We ran r2SCAN+rVV10 on Li$_7$PbBi$_7$ZnCl$_{32}$ (P$\bar{4}$, #81) and found that its density is 4.28 g/cm³, its energy above competing phases is 22 meV/atom and its cohesive energy is 3.06 eV/atom.
When Ba7Bi8O24 (R32) is calculated with r2SCAN, the least plasma energy over polarisations is 3.15 eV, the ratio of the second-greatest to the greatest of the three principal plasma energies is 1, the share of sunlight that a flat surface absorbs is 57 %, the transmittance of daylight through a film 10 nm thick is 87 %, the plasmonic quality −ε1/ε2 at 633 nm is 0.00 and the reflectance at 633 nm is 3 %.